Computed values

[PBEsol] Ga3AsBi2 [Cm, no. 8]: D(E) averaged from about 0.4 eV below to about 0.4 eV above E_F = 0.084 states/eV per atom
[PBEsol] ordered Mg0.5Zn0.5Se(11-20) slab [P3m1, no. 156], slab thickness = 8.2 Å: theoretical band gap E_g = 2.39 eV